Simulation summary

According to ωB97X-D3(BJ), gaseous Mn(EtCp)(OH) (name: (ethylcyclopentadienyl)(hydroxo)manganese) has a distance from the Mn centre to the nearest ligand C atom of 2.344 angstrom, a longest centre–ligand distance r_max(Mn–C) of 2.371 angstrom, a d(Mn–O) of 1.849 angstrom and a EtCp-Mn-O angle of 170 degrees.